Calculated properties

formula	space group	functional	result
I5LiNa2	#12	r2SCAN+rVV10	average volume per atom 34.4 Å³/atom
AgCoCs2F6	#225	HSE06	calculated band gap 4.12 eV